| Formula | Functional | ΔG of reaction at 400 °C and 1 bar [kJ mol⁻¹] |
|---|---|---|
| insertion BCl₃(g) + SiF₂(g) → BCl₂SiClF₂(g) | ωB97M-V//ωB97X-D3(BJ) | -22.3 |